hexagonal Rh3Pd3AsTe2 (P-62m); GGA-PBE; magnetic moment: 0.00 μB/atom
monoclinic lanthanum diarsenide (LaAs2) (Cc); r2SCAN+rVV10; magnetic moment: 0.00 μB/atom
hexagonal RaThN2 (P6_3/mmc); HSE; calculated least direct gap: 1.40 eV
orthorhombic BaNbO2N (Pmc2_1); GGA-PBEsol; formation energy: -2.38 eV/atom
monoclinic Li2MoF4 (C2/m); r2SCAN+U; largest atomic moment: 1.92 μB; magnetisation: 0.00 T; lead of parallel spins over the best other order: -428 meV per magnetic atom
Ba2ZrS4 (I4/mmm); HSE; calculated band gap: 1.37 eV
tetragonal Hg2HfCl6 (I-4); HSE; calculated least direct gap: 3.02 eV
monoclinic Cu2P2SeS (P2_1/m); r²SCAN; density: 4.54 g/cm³; energy above competing phases: 9 meV/atom; cohesive energy: 3.58 eV/atom; states at Fermi level: 0.11 per eV per atom
cubic ScNiIr6 (Fm-3m); GGA-PBEsol; density: 18.59 g/cm³; states at Fermi level: 1.31 per eV per atom
α-uranium(VI) oxide (P-3m1); r2SCAN+rVV10; density: 9.37 g/cm³; energy above competing phases: 39 meV/atom; cohesive energy: 6.84 eV/atom [experiment: density = 8.34 g/cm³ (UO3(I), hexagonal, calculated from X-ray cell, X-ray diffraction)]
orthorhombic NaDyTi2O6 (Pmn2_1); r²SCAN; largest coupling of a longitudinal thickness vibration: 21.0 %; largest longitudinal piezoelectric strain coefficient: 51.8 pC/N; largest longitudinal piezoelectric stress coefficient: 6.04 C/m²; largest transverse coefficient e31,f of a clamped film: 6.77 C/m²; largest longitudinal piezoelectric voltage coefficient: 54.8 mV m/N; largest harvesting figure e31,f²/ε: 54.6 GPa
KBaNbO4 (Pnma); r²SCAN; density: 4.18 g/cm³; energy above competing phases: 8 meV/atom; cohesive energy: 5.83 eV/atom
LiOsAs (P4/nmm); r²SCAN; volume: 16.5 Å³/atom
tetragonal SmRhP (I4_1md); r²SCAN; volume: 19.2 Å³/atom
Ba4GeNI (I4mm); r²SCAN; formation energy: -0.93 eV/atom
PbS (Cmcm); r2SCAN+rVV10; hole mass in the heaviest direction: 1.88 mₑ; holes' distance to the next band at their edge: 0.77 eV; electrons' least distance to the next band, among the states near their edge: 2.00 eV; holes' least distance to the next band, among the states near their edge: 0.54 eV; mean electron mass within the layers: 1.66 mₑ [experiment: PbS (Fm-3m): hole mass = 0.1 m_e]
monoclinic CsZnSb2 (P2_1/c); r²SCAN; volume: 37.6 Å³/atom
trigonal Au2Sb4Te3 (P-3m1); GGA-PBEsol; volume: 26.4 Å³/atom
monoclinic La2CuSBr5 (Cm), temperature: 300; Boltzmann equation in PET-MAD, on a structure that the potential relaxed and DFT didn't; share of the lattice thermal conductivity that is tunnelling between modes at 300 K by the Boltzmann equation in a learned potential: 9 %; share of the heat-carrying phonons' scattering that is by four-phonon collisions at 300 K by the Boltzmann equation in a learned potential: 7 %; free path beyond which half of the heat is carried at 300 K by the Boltzmann equation in a learned potential: 19.4 nm
orthorhombic CsTl(NO3)2 (Pmm2); r²SCAN (remark: without LO-TO splitting); highest zone-center phonon: 1395 cm-1
tetragonal PbCuSeF (P4/nmm); HSE06, on the structure from r2SCAN+rVV10, of the electrons alone, at long wavelengths; refractive index in HSE06: 2.877; birefringence in HSE06: 0.561
MoP2Se2 (P3m1); r2SCAN+D4; formation energy: -0.43 eV/atom
InHfF7 (Cmcm); r²SCAN; magnetic moment: 0.00 μB/atom
tetragonal Li3DyCuAg3 (P4mm); r²SCAN; volume: 17.0 Å³/atom